Calculated properties

When monoclinic CrKP2SeS6 (C2, monoclinic) is calculated with r2SCAN+rVV10, the electron effective mass is 4.60 m_0.
We ran r2SCAN+rVV10 on trigonal Ta3SBr4Cl3 (P3m1, trigonal) and found that its Ta 5d orbital occupancy per atom is 3.7, its mean energy of the filled tantalum 5d states measured from the valence band edge is -2.78 eV, its S 3p orbital occupancy per atom is 4.3, its mean energy of the filled sulfur 3p states measured from the valence band edge is -3.41 eV, its Br 4p orbital occupancy per atom is 5.3 and its mean energy of the filled bromine 4p states measured from the valence band edge is -3.59 eV.
When orthorhombic SnSr6Si2 (Immm, orthorhombic) is calculated with r2SCAN, the Sn 5s orbital occupancy per atom is 1.8, the barycentre of the filled part of the Sn 5s band referenced to the Fermi energy is -6.84 eV, the Sn 5p orbital occupancy per atom is 4.1, the barycentre of the filled part of the Sn 5p band referenced to the Fermi energy is -1.44 eV, the Si 3p orbital occupancy per atom is 4.0 and the barycentre of the filled part of the Si 3p band referenced to the Fermi energy is -1.51 eV.
We ran r2SCAN on monoclinic Ga2Ni8Si (C2/m, monoclinic) and found that its elastic stiffness C44 is 103 GPa, its elastic stiffness C55 is 33.9 GPa, its elastic stiffness C66 is 94.5 GPa, its elastic stiffness C15 is -33.6 GPa, its elastic stiffness C25 is -5.3 GPa and its elastic stiffness C35 is 35.6 GPa.
When Mg10Si3O14F4 (Pnnm) is calculated with r2SCAN, the ΔE_hull is 36 meV per atom, the cohesive energy is 5.59 eV atom⁻¹ and the ρ is 3.44 g cm⁻³.
We ran r2SCAN on hexagonal Ni12Sr2P7 (P-6, hexagonal) and found that its CIELAB lightness L* is 76, its color coordinate a* is 0.00, its colour coordinate b* is 12 and its CIELAB chroma is 12.
We ran r2SCAN+rVV10 on monoclinic Sr3NI3 (C2/m, monoclinic) and found that its mean Bader effective charge QB of Sr is 1.47 e, its mean Bader effective charge QB of N is -1.93 e and its mean Bader effective charge QB of I is -0.83 e.
We ran r2SCAN+rVV10 shifted to the HSE06 gap on francisite (BiCu3O8Se2Cl) and found that its refractive index along the a axis at 589 nm is 2.09, its b-axis refractive index at 589 nm is 2.08 and its n (E ∥ c, λ = 589 nm) is 2.01.